| crystal | case | functional | remark | result |
|---|---|---|---|---|
| amorphous indium gallium oxide with an atomic In:Ga ratio of 1:2 | O atom (bonded to 2 In and 2 Ga; to 1 In and 2 Ga without the defect; 2.84 Å from the defect) at interstitial H (charge -1; as H on metal; nearest metals Ga at 1.8 Å, In at 2.0 Å, In at 2.1 Å, Ga at 3.0 Å and Ga at 3.6 Å) | HSE06 on r2SCAN geometries | such values missed their lab check; a learned potential made the glass; usually not the lowest form at this charge | ¹⁷O quadrupolar coupling constant C_Q -2.36 MHz |
| amorphous Ga-Zn oxide (Ga:Zn = 2:1) | O atom (bonded to 1 Ga and 2 Zn; 3.04 Å from the defect) at an O vacancy (charge 0; the missing O was bonded to 2 Ga and 1 Zn; nearest metals Zn at 1.6 Å, Ga at 1.7 Å, Ga at 2.4 Å, Ga at 3.1 Å and Ga at 3.2 Å) | HSE06 on r2SCAN geometries | such values missed their lab check; a learned potential made the glass | ¹⁷O quadrupolar coupling constant C_Q 5.70 MHz |
| amorphous indium zinc oxide with an atomic In:Zn ratio of 1:2 | O atom (neighbours Zn at 1.89 Å (which has 4 O), Zn at 1.93 Å (3 O), Zn at 2.00 Å (4 O), Zn at 2.24 Å (4 O); 2.97 Å from the defect) at an O vacancy holding one H (charge +1; as H on metal; the missing O was bonded to 4 Zn; nearest metals Zn at 1.9 Å, Zn at 1.9 Å, Zn at 2.4 Å, Zn at 3.1 Å and Zn at 3.2 Å) | LAK on r2SCAN geometries | such values missed their lab check; a learned potential made the glass; the sign means little, as η is near 1 | ¹⁷O quadrupolar coupling constant C_Q -3.43 MHz; quadrupolar asymmetry 0.99 |
| amorphous Ga-Zn oxide (Ga:Zn = 1:2) | O atom (bonded to 2 Ga and 1 Zn; 2.77 Å from the defect) at an O vacancy holding one H (charge +1; as H on metal; the missing O was bonded to 3 Ga; nearest metals Ga at 1.8 Å, Ga at 1.9 Å, Ga at 2.5 Å, Zn at 3.4 Å and Zn at 3.6 Å) | r²SCAN | such values missed their lab check; a learned potential made the glass; includes a lasting rearrangement of the glass | ¹⁷O quadrupolar coupling constant C_Q 5.29 MHz; quadrupolar asymmetry 0.59 |
| amorphous indium zinc oxide with an atomic In:Zn ratio of 2:1 | O atom (bonded to 3 In; 2.82 Å from the defect) at an O vacancy holding two H (charge +2; as one H on metal and a hydroxyl; the missing O was bonded to 2 In and 2 Zn; nearest metals Zn at 2.2 Å, In at 2.2 Å, Zn at 2.3 Å, In at 2.6 Å and In at 2.9 Å) | LAK on r2SCAN geometries | such values missed their lab check; a learned potential made the glass; includes a lasting rearrangement of the glass | ¹⁷O quadrupolar coupling constant C_Q 5.08 MHz |
| amorphous In-Ga-Zn-O (In:Ga:Zn = 3:2:1) | O atom (bonded to 1 In, 1 Ga and 2 Zn; 2.83 Å from the defect) at interstitial H (charge +1; as a hydroxyl; nearest metals Ga at 2.4 Å, Zn at 2.5 Å, Ga at 2.8 Å, Zn at 2.9 Å and Ga at 3.1 Å) | r²SCAN | such values missed their lab check; a learned potential made the glass | ¹⁷O quadrupolar coupling constant C_Q 1.37 MHz; quadrupolar asymmetry 0.81 |
| amorphous In-Ga-Zn-O (In:Ga:Zn = 1:2:1) | O atom (bonded to 1 In, 2 Ga and 1 Zn; 2.79 Å from the defect) at an O vacancy holding one H (charge +1; as H on metal; the missing O was bonded to 1 In and 2 Ga; nearest metals Ga at 1.8 Å, In at 2.3 Å, Zn at 2.8 Å, Zn at 2.8 Å and Zn at 3.1 Å) | HSE06 on r2SCAN geometries | such values missed their lab check; a learned potential made the glass | ¹⁷O quadrupolar coupling constant C_Q 2.48 MHz |
| amorphous indium gallium oxide with an atomic In:Ga ratio of 1:5 | O atom (bonded to 3 Ga; 2.58 Å from the defect) at an O vacancy holding two H (charge 0; as two H on metals; the missing O was bonded to 3 Ga; nearest metals Ga at 1.9 Å, Ga at 2.0 Å, Ga at 2.1 Å, Ga at 3.7 Å and Ga at 3.9 Å) | LAK on r2SCAN geometries | such values missed their lab check; a learned potential made the glass; the sign means little, as η is near 1 | ¹⁷O quadrupolar coupling constant C_Q -3.87 MHz |
| amorphous indium zinc oxide with an atomic In:Zn ratio of 1:5 | O atom (bonded to 5 Zn at 1.97 to 2.46 Å), no defects, quench #4 | LAK on r2SCAN geometries | such values missed their lab check; a learned potential made the glass | ¹⁷O quadrupolar coupling constant C_Q 1.80 MHz |
| amorphous indium gallium oxide with an atomic In:Ga ratio of 1:1 | O atom (bonded to 3 Ga at 1.86 to 1.91 Å), no defects, quench #5 | LAK on r2SCAN geometries | such values missed their lab check; a learned potential made the glass | ¹⁷O quadrupolar coupling constant C_Q 5.70 MHz |
| amorphous gallium zinc oxide with an atomic Ga:Zn ratio of 1:1 | O atom (bonded to 1 Ga and 3 Zn at 1.90 to 2.22 Å), no defects, quench #6 | LAK on r2SCAN geometries | such values missed their lab check; a learned potential made the glass | ¹⁷O quadrupolar coupling constant C_Q -2.10 MHz |
| amorphous indium zinc oxide with an atomic In:Zn ratio of 1:3 | O atom (bonded to 2 In and 2 Zn; 2.68 Å from the defect) at an O vacancy holding one H (charge +1; as H on metal; the missing O was bonded to 1 In and 3 Zn; nearest metals Zn at 1.8 Å, In at 2.1 Å, Zn at 2.5 Å, Zn at 2.6 Å and Zn at 2.9 Å) | HSE06 on r2SCAN geometries | such values missed their lab check; a learned potential made the glass | ¹⁷O quadrupolar coupling constant C_Q 4.17 MHz |
| amorphous In-Ga-Zn-O (In:Ga:Zn = 4:1:1) | O atom (bonded to 3 In; 2.83 Å from the defect) at an O vacancy (charge +2; the missing O was bonded to 2 In and 1 Ga; nearest metals In at 2.5 Å, Ga at 2.6 Å, In at 2.6 Å, In at 3.2 Å and In at 3.5 Å) | HSE06 on r2SCAN geometries | such values missed their lab check; a learned potential made the glass | ¹⁷O quadrupolar coupling constant C_Q 5.08 MHz |
| amorphous indium zinc oxide with an atomic In:Zn ratio of 1:1 | O atom (bonded to 1 In and 3 Zn; 3.06 Å from the defect) at an O vacancy (charge 0; the missing O was bonded to 3 In; nearest metals In at 2.0 Å, In at 2.3 Å, In at 2.6 Å, Zn at 3.2 Å and Zn at 3.3 Å) | HSE06 on r2SCAN geometries | such values missed their lab check; a learned potential made the glass; it may ionize in a larger cell | ¹⁷O quadrupolar coupling constant C_Q -2.55 MHz |
| amorphous In-Ga-Zn-O (In:Ga:Zn = 2:1:2) | O atom (bonded to 2 In and 2 Zn at 1.95 to 2.20 Å), no defects, quench #5 | LAK on r2SCAN geometries | such values missed their lab check; a learned potential made the glass | ¹⁷O quadrupolar coupling constant C_Q 2.40 MHz |
| amorphous In-Ga-Zn-O (In:Ga:Zn = 1:3:6) | O atom (bonded to 1 In, 2 Ga and 1 Zn; 2.99 Å from the defect) at an O vacancy with one H 2.9 Å away (charge -1; as H on metal; the missing O was bonded to 1 Ga and 2 Zn; the metals nearest to the vacant site are Ga at 1.5 Å, Zn at 1.7 Å, Zn at 1.8 Å, Zn at 2.7 Å and Ga at 3.3 Å) | HSE06 on r2SCAN geometries | such values missed their lab check; a learned potential made the glass; metals trap two of the electrons, and in HSE06 such forms are almost never as stable as charge +1 | ¹⁷O quadrupolar coupling constant C_Q 3.82 MHz |
| amorphous In-Ga-Zn-O (In:Ga:Zn = 2:3:1) | O atom (bonded to 2 In and 2 Ga; 2.66 Å from the defect) at an O vacancy (charge 0; the missing O was bonded to 1 In and 2 Ga; nearest metals In at 1.3 Å, Ga at 1.8 Å, Ga at 2.4 Å, In at 3.3 Å and Zn at 3.5 Å) | HSE06 on r2SCAN geometries | such values missed their lab check; a learned potential made the glass; the sign means little, as η is near 1 | ¹⁷O quadrupolar coupling constant C_Q -2.70 MHz |
| amorphous In-Ga-Zn-O (In:Ga:Zn = 3:1:1) | O atom (bonded to 2 In, 1 Ga and 1 Zn at 1.85 to 2.25 Å), no defects, quench #8 | r2SCAN with semicore states | such values missed their lab check; a learned potential made the glass | ¹⁷O quadrupolar coupling constant C_Q 2.65 MHz |
| amorphous Ga2O3 | O atom (bonded to 3 Ga; 3.61 Å from the defect) at an O vacancy holding one H (charge +1; as H on metal; the missing O was bonded to 3 Ga; nearest metals Ga at 1.8 Å, Ga at 2.1 Å, Ga at 2.4 Å, Ga at 3.2 Å and Ga at 3.5 Å) | HSE06 on r2SCAN geometries | such values missed their lab check; a learned potential made the glass | ¹⁷O quadrupolar coupling constant C_Q 6.51 MHz |
| amorphous In-Ga-Zn-O (In:Ga:Zn = 1:4:1) | O atom (bonded to 1 In and 2 Ga; 2.95 Å from the defect) at an O vacancy holding one H (charge -1; as H on metal; the missing O was bonded to 1 In, 2 Ga and 1 Zn; nearest metals Ga at 1.7 Å, Zn at 2.1 Å, In at 2.3 Å, Ga at 2.6 Å and Ga at 3.4 Å) | HSE06 on r2SCAN geometries | such values missed their lab check; a learned potential made the glass; metals trap two of the electrons, and in HSE06 such forms are almost never as stable as charge +1; includes a lasting rearrangement of the glass | ¹⁷O quadrupolar coupling constant C_Q 6.33 MHz |
| amorphous In-Ga-Zn-O (In:Ga:Zn = 10:1:1) | O atom (bonded to 3 In and 1 Zn at 2.03 to 2.23 Å), no defects, quench #5 | LAK on r2SCAN geometries | such values missed their lab check; a learned potential made the glass; the sign means little, as η is near 1 | ¹⁷O quadrupolar coupling constant C_Q 2.51 MHz |
| amorphous gallium zinc oxide with an atomic Ga:Zn ratio of 5:1 | O atom (bonded to 3 Ga at 1.82 to 1.88 Å), no defects, quench #7 | r2SCAN with semicore states | such values missed their lab check; a learned potential made the glass | ¹⁷O quadrupolar coupling constant C_Q 5.42 MHz |
| amorphous In-Ga-Zn-O (In:Ga:Zn = 1:3:2) | O atom (bonded to 1 In, 1 Ga and 1 Zn; 3.75 Å from the defect) at an O vacancy (charge +2; the missing O was bonded to 2 Ga and 1 Zn; nearest metals Ga at 1.9 Å, Zn at 2.1 Å, Ga at 2.6 Å, Ga at 3.2 Å and Zn at 3.3 Å) | r²SCAN | such values missed their lab check; a learned potential made the glass | ¹⁷O quadrupolar coupling constant C_Q 3.67 MHz; quadrupolar asymmetry 0.64 |
| amorphous In-Ga oxide (In:Ga = 2:1) | O atom (bonded to 3 In and 2 Ga; 3.26 Å from the defect) at an O vacancy holding one H (charge -1; as H on metal; the missing O was bonded to 2 In and 2 Ga; nearest metals In at 1.9 Å, Ga at 1.9 Å, Ga at 2.1 Å, In at 2.6 Å and Ga at 3.5 Å) | LAK on r2SCAN geometries | such values missed their lab check; a learned potential made the glass; metals trap two of the electrons, and in HSE06 such forms are almost never as stable as charge +1 | ¹⁷O quadrupolar coupling constant C_Q 1.95 MHz |